Simulation summary

* Cs2AgBiIBr5 (I4mm, #107): PBE (remark: doubtful: it includes the strain energy of another functional's geometry) energy of mixing from Cs2AgBiBr6 and Cs2AgBiI6 in the Fm-3m structure 4.836 meV/atom
* Cs2AgBiI4Br2 (I4/mmm, #139): PBE (remark: doubtful: it includes the strain energy of another functional's geometry) energy of mixing from Cs2AgBiBr6 and Cs2AgBiI6 in the Fm-3m structure 4.606 meV/atom